According to LDA, NiPdGeSi [Pm] (2 + 2 superlattice) (remark: doubtful: it includes the strain energy of another functional's geometry) has a formation energy of -0.47 eV per atom.
At the PBE level, CoPdNi$_2$Ge$_2$Si$_2$ [No. 6] (1/1 superlattice) (remark: doubtful: it includes the strain energy of another functional's geometry) shows a formation energy of -0.39 eV per atom.
At the r2SCAN level, AgAlSeS [No. 24] (1/1 superlattice) (remark: doubtful: it includes the strain energy of another functional's geometry) shows a formation energy of -0.82 eV per atom.
At the r2SCAN level, BaPbSn2O6 [P4/mmm] shows a formation energy of -2.04 eV per atom.
At the PET-MAD-S 1.6 (machine-learned potential) level, Li$_2$CuAgF$_4$ [No. 187] (1/1 superlattice) shows a formation energy of -2.14 eV per atom.
At the MACE-MPA-0 (machine-learned potential) level, PdPtNi$_2$Zn$_4$ [No. 47] (1/1 superlattice) shows a formation energy of -0.39 eV per atom.
According to r2SCAN, ZnHgSTe [No. 156] has a formation energy of -0.42 eV per atom.
At the PBE level, Li4BaNaSi2 [Pmm2] (1 + 1 superlattice) shows a formation energy of -0.17 eV per atom.